compound, symmetry, functional, density of states within about 0.4 eV of the Fermi level [states/eV per atom]
BaCaSb4, Pm, GGA-PBE, 0.280
ordered Hf0.6Zr0.4N, "C2/m, No. 12", r2SCAN+rVV10, 0.301